First-principles data

According to PET-MAD-S 1.6 (machine-learned potential), monoclinic ordered ZnS0.75Te0.25 in Cm, no. 8 has a compression modulus of 66 GPa.
At the PBEsol level, orthorhombic ordered W1.5Mo1.5Al in Pmm2, no. 25 shows a compression modulus of 254 GPa.
According to PET-OMAD-S+D3(BJ) (machine-learned potential), tetragonal ZnIn2SnN4 in I-4, no. 82 has a compression modulus of 143 GPa.
According to PBEsol, trigonal YZrPd2Sb2 in P-3m1, no. 164 has a compression modulus of 103 GPa.
According to MACE-MPA-0 (machine-learned potential), orthorhombic BaCa4Bi2O2 in Pmm2, no. 25 has a compression modulus of 43 GPa.
According to PBEsol, orthorhombic YRuCu in Imma, no. 74 has a compression modulus of 143 GPa.
At the PBEsol level, orthorhombic Zr2MgAl in Pmmm, no. 47 shows a compression modulus of 89 GPa.
According to SevenNet-l3i5 (machine-learned potential), rhombohedral Zr2Mo3Ir in R-3m, no. 166 has a compression modulus of 222 GPa.